Computed values

Formula  Functional  Remark  Reaction threshold energy from thermochemistry at 0 K [eV]
Cl⁻ + ZrCl₂(OSiH₃)⁺ ion-pair channel of gas-phase ZrCl₃(OSiH₃) under electron impact  r²SCAN-D4//ωB97X-D3(BJ)  not checked against measurements  8.69